{"formula": "(101) surface of α-cristobalite SiO2 with a single-silanol density of 4.9 nm⁻²", "case": "etch step (*O)3GeF + HF(g) → (*O)2GeF2 + *OH (HF breaking the Ge-O back bond; Ge in place of the reacting Si atom), 1.63 nm² supercell", "xc": "r2SCAN+rVV10", "change in zero-point energy from the adsorbed reactant to the transition state [eV]": -0.07, "ZPE correction to the transition-state energy relative to the separated reactants [eV]": 0.01, "change in zero-point energy upon adsorption, before reaction [eV]": 0.08, "change in zero-point energy from the separated reactants to the product [eV]": 0.08}
{"formula": "otherwise Cl-covered Si(001) with a (2×1) reconstruction", "case": "reaction H* + H* → H2(g) (recombinative desorption) at the two atoms of one dimer (Si-H and Si-H), surface cell area 2.36 nm²", "xc": "r2SCAN+rVV10", "zero-point vibrational energy correction to the barrier height [eV]": -0.10, "zero-point vibrational contribution to the energy of reaction to the separated products [eV]": -0.16}